Computed values

When Rb2Cu2CrTe4 [C2/m] is calculated with r²SCAN+rVV10, the avg. Bader charge (Rb) is 0.76 e, the avg. Bader charge (Cu) is 0.19 e, the avg. Bader charge (Cr) is 1.06 e and the avg. Bader charge (Te) is -0.74 e.
We ran r²SCAN on hexagonal AlAuCuMg3Y3 [P-6] and found that its Bader volume averaged over Y sites is 18.0 Å^3, its Bader volume averaged over Mg sites is 8.9 Å^3, its Bader volume averaged over Cu sites is 41.0 Å^3, its Bader volume averaged over Au sites is 40.6 Å^3 and its Bader volume averaged over Al sites is 41.5 Å^3.
We ran r²SCAN on tetragonal PtIrFe6 [P4/mmm] and found that its Ir-site μ_spin magnitude (incl. SOC) is 0.82 μ_B, its Pt-site μ_spin magnitude (incl. SOC) is 0.55 μ_B and its net spin moment μ_S from a spin-orbit calculation is 18.91 μB per formula unit.
We ran r²SCAN on orthorhombic cobalt phosphosulfide (CoPS) [Pca2_1] and found that its ΔE_hull is 0.0 meV per atom, its cohesive energy E_c is 4.30 eV per atom and its ρ is 5.13 g/cm3. In the lab, CoPS (pyrite-type derivative) shows a density of 5.08 g/cm³ (298 K, tetragonal, X-ray density).
We ran r²SCAN on Fe3Ni2Ir [Cmmm] and found that its magnetization M is 0.00 μB per atom.
When tetragonal Al2CuRh4Sc [P4/mmm] is calculated with r²SCAN, the electric field gradient (EFG) V_zz at copper nuclei is 1.01 ×10²¹ V/m², the η_Q(Cu) is 0.00, the magnitude of the Cu quadrupole coupling constant is 5.36 MHz and the highest-frequency Cu NQR line is 2.68 MHz.
We ran r²SCAN on orthorhombic ScPdSrSe3 [Cmcm] and found that its ε_2^inter(3 eV) is 5.1 and its ε_2^inter(5 eV) is 5.6.
We ran r²SCAN on monoclinic TaZrO4 [P2_1/c] and found that its SOC-corrected cohesive energy is 7.28 eV per atom.